Computed values

Calculations on the (0001) rhombohedral Al2Ni3Si3 surface (space group R3m) with RPA, on RPBE's structures yield an E_ads^RPA(CO) of -0.31 eV.
Calculations on the (0 0 1) orthorhombic Al2Rh3Ti surface (space group Cmme) (sites: 2) with RPA, on RPBE's structures yield an E_ads^RPA(CO) of -0.91 eV.
Calculations on the (100) surface of TiRh3In2 (space group Cmmm) (sites: 2) with RPA, on RPBE's structures yield an E_ads^RPA(CO) of -1.25 eV.
Calculations on the (0001) hexagonal Ni3GeTe2 surface (space group P6_3/mmc) (sites: 2) with RPA, on RPBE's structures yield an E_ads^RPA(CO) of -0.06 eV.
With RPA, on RPBE's structures, we obtain for the (1 0 0) cubic BiPtSb surface (space group P2_13) (sites: 2) an E_ads^RPA(CO) of -0.47 eV.
Calculations on the (0001) trigonal AlZn2Nb surface (space group P3m1) with RPA, on RPBE's structures yield an E_ads^RPA(CO) of -0.80 eV.
With RPA, on RPBE's structures, we obtain for the (11-1) surface of NiPd3Cu2In2 (space group C2/m) (sites: 2) an E_ads^RPA(CO) of -1.32 eV.
With RPA, on RPBE's structures, we obtain for the (10-11) rhombohedral BiPt2Sb3 surface (space group R-3) (sites: 2) an E_ads^RPA(CO) of -0.59 eV.
With RPA, on RPBE's structures, we obtain for the (1 0 0) ullmannite-type PdSbS surface (sites: 1) an E_ads^RPA(CO) of -0.13 eV.
Calculations on the (0 0 1) monoclinic ReBr4 surface (space group C2/m) (sites: 1) with the study of adsorption in the RPA (on RPBE's orbitals and r2SCAN+rVV10's structures) yield an E_ads^RPA(CO) of -0.08 eV.
With RPA, on RPBE's structures, we obtain for the (1 1 1) cubic GaPtGe surface (space group F-43m) (sites: 2) an E_ads^RPA(CO) of -0.20 eV.
Calculations on the (0001) surface of RuPt3 (space group R-3m) (sites: 2) with RPA, on RPBE's structures yield an E_ads^RPA(CO) of -0.96 eV.
With RPA, on RPBE's structures, we obtain for the (0001) rhombohedral AgPtOs surface (space group R-3m) (sites: 2) an E_ads^RPA(CO) of -0.06 eV.
With RPA, on RPBE's structures, we obtain for the (0 0 1) tetragonal Ga2Ir5Hf surface (space group I4/mmm) (sites: 2) an E_ads^RPA(CO) of -0.71 eV.
Calculations on the (1 1 0) orthorhombic Al6MoTi surface (space group Cmmm) (sites: 2) with RPA, on RPBE's structures yield an E_ads^RPA(CO) of -1.68 eV.
With RPA, on RPBE's structures, we obtain for the (1 0 1) orthorhombic Al6PtPd2 surface (space group Immm) (sites: 2) an E_ads^RPA(CO) of -0.28 eV.